DFT results

the 8-formula-unit BaZrO3 perovskite supercell with 1 Nb substituted for Zr and 1 N for O (lowest-energy configuration found, zero stress, space group P4, pseudocubic axes with a ≤ b ≤ c) was studied in PBEsol on r2SCAN+rVV10 geometries (remark: not checked against measurements), where its mean Born effective charge of Nb along a equals 6.49 e, its mean Born effective charge of Nb along b equals 6.49 e, its mean Born effective charge of Nb along c equals 6.55 e, its mean Born effective charge of O along a equals -3.04 e, its mean Born effective charge of O along b equals -3.04 e and its mean Born effective charge of O along c equals -2.88 e.

A pair made of magnesium at the silicon position and boron at the silicon position in 4H-carborundum (4H polytype, q = +1, S = 1, Si(k)–Si(k) sites, near-C1 symmetry) was studied in DFT-HSE06, where its net spin on all the B atoms equals 0.00 electrons, its net spin on all the C atoms equals 1.84 electrons, its net spin on all the Mg atoms equals 0.09 electrons and its net spin on all the Si atoms equals 0.07 electrons.